Simulation summary

Au4Ag4GaSn (C2)
functional: v2-sregTM
density of states within about 0.4 eV of the Fermi energy: 0.280 states/eV per atom

hexagonal MoN (P6$_{3}$/mmc, #194), Pt$_{Mo}$ defect (site 2 of 2), 1 in 16
functional: r2SCAN
density of states within about 0.4 eV of the Fermi energy: 0.400 states/eV per atom

Mg3TiTa3N8 (R-3m)
functional: OFR2
density of states within about 0.4 eV of the Fermi energy: 0.170 states/eV per atom

L12 FePd$_{3}$, Ir$_{Fe}$ defect, 1 in 8
functional: r²SCAN+rVV10
density of states within about 0.4 eV of the Fermi energy: 0.782 states/eV per atom
DOS spin polarization near E$_{F}$: -48.96 %
maximum local spin moment: 3.614 Bohr magnetons

trigonal Ba$_{3}$ZrCr$_{2}$O$_{9}$ (P$\bar{3}$m1, #164), Li$_{i}$[0] defect, 30-atom cell
functional: r²SCAN+rVV10
density of states within about 0.4 eV of the Fermi energy: 0.306 states/eV per atom
DOS spin polarization near E$_{F}$: 100 %
total spin moment per cell: 9 Bohr magnetons
maximum local spin moment: 2.105 Bohr magnetons

famatinite Cu$_{3}$SbS$_{4}$ (I$\bar{4}$2m, #121), Ag$_{Sb}$ defect, 1 in 4
functional: PBEsol
density of states within about 0.4 eV of the Fermi energy: 0.449 states/eV per atom

rhombohedral LaNiCuGa (R3m, #160), Au$_{Ni}$ defect, 1 in 8
functional: HISS
density of states within about 0.4 eV of the Fermi energy: 0.504 states/eV per atom

B2 PdCu (Pm-3m)
functional: optB88-vdW
density of states within about 0.4 eV of the Fermi energy: 1.112 states/eV per atom

tetragonal TaW$_{6}$Mo (P4/mmm, #123), Hf$_{Ta}$ defect, 1 in 4
functional: LDA
density of states within about 0.4 eV of the Fermi energy: 0.429 states/eV per atom

trigonal Fe$_{3}$Al$_{2}$Si (P$\bar{3}$m1, #164), Cu$_{Fe}$ defect (8-fold site), 1 in 27
functional: r2SCAN
remark: doubtful
density of states within about 0.4 eV of the Fermi energy: 0.662 states/eV per atom
DOS spin polarization near E$_{F}$: -19.57 %
total spin moment per cell: 7.906 Bohr magnetons
maximum local spin moment: 1.634 Bohr magnetons

hexagonal BaAgBi (P$\bar{6}$m2, #187), As$_{Bi}$ defect, 12.5% As
functional: PBEsol
density of states within about 0.4 eV of the Fermi energy: 0.271 states/eV per atom

BaLaPd2Sb2 (P-3m1), P substituting for Sb, 1 in 8
functional: PBEsol
remark: doubtful
density of states within about 0.4 eV of the Fermi energy: 0.464 states/eV per atom

hexagonal YNiZn$_{4}$ (P$\bar{6}$m2, #187), Ga$_{Zn}$ defect (8-fold site), 12.5% Ga
functional: r²SCAN+rVV10
density of states within about 0.4 eV of the Fermi energy: 0.460 states/eV per atom

rhombohedral Al$_{4}$Zr$_{2}$C$_{5}$ (R$\bar{3}$m, #166), Au$_{Zr}$ defect, 1 in 8
functional: r2SCAN
density of states within about 0.4 eV of the Fermi energy: 0.197 states/eV per atom

tetragonal USb$_{2}$ (P4/nmm, #129)
functional: LDA
density of states within about 0.4 eV of the Fermi energy: 2.241 states/eV per atom
maximum local spin moment: 1.717 Bohr magnetons
observed: ordered moment 1.9 μB (ZrSiS type, for U)

orthorhombic Pt$_{6}$NiZn$_{2}$ (Fmmm, #69), V$_{Pt}$[0] defect (next to 1 Ni, 8 Pt and 3 Zn), 27-atom cell
functional: r2SCAN
density of states within about 0.4 eV of the Fermi energy: 0.836 states/eV per atom

ZrRu2Sn (Fm-3m), In substituting for Sn, 1 in 8
functional: OFR2
density of states within about 0.4 eV of the Fermi energy: 0.281 states/eV per atom

L12 AuCu3 (Pm-3m), In substituting for Cu, 16.7% In
functional: WC
density of states within about 0.4 eV of the Fermi energy: 0.291 states/eV per atom

cubic TiCu$_{3}$S$_{4}$ (P$\bar{4}$3m, #215), V$_{Ti}$[0] defect, 32-atom cell
functional: GAM
density of states within about 0.4 eV of the Fermi energy: 0.678 states/eV per atom

tetragonal YSi$_{2}$, K$_{Y}$ defect, 25% K
functional: r2SCAN
density of states within about 0.4 eV of the Fermi energy: 0.340 states/eV per atom

MoPtNi4 (F-43m)
functional: r²SCAN+rVV10
density of states within about 0.4 eV of the Fermi energy: 0.944 states/eV per atom

tetragonal RuCu$_{3}$Zn$_{4}$ (P4/mmm, #123), Ru$_{Zn}$[0] defect, 32-atom cell
functional: LDA
density of states within about 0.4 eV of the Fermi energy: 0.425 states/eV per atom

Sr2RuCoSi2 (P-4m2)
functional: r²SCAN-L
density of states within about 0.4 eV of the Fermi energy: 0.586 states/eV per atom

PdAgF4 (P21/c)
functional: WC
remark: doubtful: a missing or small moment may come from starting with too little spin, or none
density of states within about 0.4 eV of the Fermi energy: 0.414 states/eV per atom

cubic MgZrPtPd (F$\bar{4}$3m, #216), In$_{Mg}$ defect, 1 in 8
functional: HSE06
density of states within about 0.4 eV of the Fermi energy: 0.482 states/eV per atom

tetragonal Pt$_{2}$Si, In$_{Pt}$ defect, 1 in 16
functional: mBEEF
density of states within about 0.4 eV of the Fermi energy: 0.316 states/eV per atom

trigonal CrMo$_{3}$C$_{2}$N$_{2}$ (P3m1, #156)
functional: r2SCAN
density of states within about 0.4 eV of the Fermi energy: 0.362 states/eV per atom

Ta$_{2}$AlC MAX phase, Be$_{Al}$ defect, 25% Be
functional: TM
density of states within about 0.4 eV of the Fermi energy: 0.352 states/eV per atom

tetragonal MgSc$_{2}$Ge$_{2}$ (P4/mbm, #127), C$_{i}$[0] defect, 30-atom cell
functional: PBEsol
density of states within about 0.4 eV of the Fermi energy: 0.378 states/eV per atom

trigonal CoSn$_{8}$ (P31m, #157)
functional: r2SCAN
density of states within about 0.4 eV of the Fermi energy: 0.566 states/eV per atom

Ta5Nb5W2 (C2/m)
functional: r²SCAN+SOC
density of states within about 0.4 eV of the Fermi energy: 1.112 states/eV per atom

La2PtCuGe4 (C2)
functional: PBEsol
density of states within about 0.4 eV of the Fermi energy: 0.355 states/eV per atom